Simulation summary

vdW-DF-cx gives Ga substituting for Au in Sr2Pt3AuSi4 (P-4m2) (1 in 4) (remark: doubtful: it includes the strain energy of another functional's geometry) a ΔE_sub of 0.1 eV.